{"formula": "bilayer of PtSSe (Se-Pt-S from the bottom) on PtSSe (S-Pt-Se from the bottom) in AbC AcB stacking", "case": "sites lettered from the bottom, anions in capitals", "xc": "rev-vdW-DF2", "remark": "not checked against measurements", "valence band maximum with respect to the top-surface vacuum level [eV]": -6.138, "CB edge position vs. top vacuum level [eV]": -5.212}
{"formula": "a-InGaO (In:Ga = 1:2)", "case": "O atom (bonded to 2 In and 1 Ga; 2.34 Å from the defect) at an O vacancy (charge +2; the missing O was bonded to 2 In and 1 Ga; nearest metals In at 2.1 Å, Ga at 2.2 Å, In at 2.5 Å, In at 2.9 Å and In at 3.1 Å)", "xc": "LAK on r²SCAN geometries", "remark": "such values missed their lab check; a learned potential made the glass; includes a lasting rearrangement of the glass", "¹⁷O quadrupolar coupling constant C_Q [MHz]": 5.41}
{"formula": "gas-phase reaction GaMe2(Me-amd) → GaMe2 + Me-amd", "case": "Me-amd: N,N'-dimethylacetamidinato", "xc": "a collision-limit estimate on CCSD(T)//PBE0-D3(BJ)", "remark": "not checked against measurements; the program warned about an electronic state", "log10 of an upper bound on the high-pressure rate constant in s⁻¹ at 200 °C": -25.8, "log10 of an upper bound on the high-pressure rate constant in s⁻¹ at 300 °C": -17.8, "log10 of an upper bound on the high-pressure rate constant in s⁻¹ at 400 °C": -12.2}
{"formula": "monoclinic (P21/c) ZrO2 with Sc on 6.25% of cation sites and Cl on 3.12% of anion sites", "case": "stress-free, one quasi-random Zr30Sc2O62Cl2 cell", "xc": "DFT-PBEsol", "average low-frequency dielectric constant at constant strain": 21.3, "minimum principal value of the static relative permittivity tensor at fixed strain": 17.6, "ε_2^S (static, ε_1^S ≤ ε_2^S ≤ ε_3^S, principal values)": 22.4, "highest principal static relative permittivity at constant strain": 23.8}
{"formula": "hydroxylated (010) surface of β-Ga2O3 with terminal and bridging OH densities of 5.8 and 5.8 nm⁻², respectively", "case": "reaction O-GaCl2* + H2O → O-GaCl(OH)* + HCl (co-reactant's ligand exchange; following O-H* + GaCl3 → O-GaCl2* + HCl; the grafted Ga is bonded to one O and two OH of the surface), 1.37 nm² cell", "xc": "ωB97M-V//r²SCAN+rVV10", "remark": "r2SCAN+rVV10 missed its lab check on barriers; the barrier may be largely the molecule's release from another site; the saddle may be that of another motion", "energy barrier measured from the adsorbed state [eV]": 1.41, "E_TS relative to separated reactants [eV]": 0.48, "barrier for the back reaction of the adsorbed products [eV]": 0.63}
{"formula": "clean (110) GaP", "case": "reaction Zn (adatom) + Ga (top layer) → Zn (top layer) + Ga (adatom) (incorporation of an adatom), 1.25 nm² cell", "xc": "r²SCAN+rVV10", "change in the cell's outward dipole (with Zn in the top layer, and the Ga atom that it displaced as an adatom nearby, from the slab with Zn as an adatom) [e Å]": 0.04}
{"formula": "process H2O + Sn(OH)3(OSnF2(OH)) → SnF2(OH)2 + Sn(OH)4 in the aqueous phase", "case": "undissociated molecules at 1 mol/L in pure water, no explicit solvent", "xc": "ωB97M-V/SMD//B3LYP-D4", "remark": "checked against only a few measurements", "Gibbs free energy change for the reaction at 25 °C [kJ mol⁻¹]": -14.3, "electronic energy difference ΔE_el (products minus reactants) [kJ mol⁻¹]": 19.0}
{"formula": "Al substituting for Mo at the coincidence interface of tetragonal MoSi2(110) with β-Si3N4(0001)", "case": "one solute atom per 0.53 nm², matched at 3:1 surface cells, rotated by 29.9°, Si3N4 strained by 3.1% and 2.8%", "xc": "DFT (r2SCAN)", "remark": "not checked against measurements; an idealized interface, with no sites tried inside the Si3N4", "minimum segregation energy over all sites, relative to a substitutional site in bulk MoSi2 (negative if bound) [eV]": -3.26}